formula, symmetry, theory, excess of the least direct gap over the band gap by DD-r2SCANH [eV]
copper magnesium indium selenide (CuMg₂InSe₄), "Cm, No. 8", DD-r2SCANH with spin-orbit coupling, 0.00